Computed values

Crystal & Symmetry & System & Method & Adsorption energy of H by RPBE [eV] & Adsorption energy of O by RPBE [eV] & Adsorption energy of H less that of O by RPBE [eV] \\
\hline
MgPd4 & I4/m & (121) surface, slab: large & RPBE & -0.44 & 1.04 & -1.47 \\